First-principles data

* orthorhombic ordered Ta0.6Nb0.4C [Immm], +0.75% (010) biaxial strain: PET-OMat-S (machine-learned potential) volume per atom 11.4 Å^3/atom
* trigonal ordered CdSe0.5Te0.5 [P3m1]: LDA volume per atom 30.5 Å^3/atom
* tetragonal Bi2Zn2Ba [I4/mmm], +1% uniaxial strain parallel to [110]: MACE-MPA-0 (machine-learned potential) volume per atom 29.2 Å^3/atom
* tetragonal NiCo2Mn [I-4m2]: PET-OMat-S (machine-learned potential) volume per atom 10.4 Å^3/atom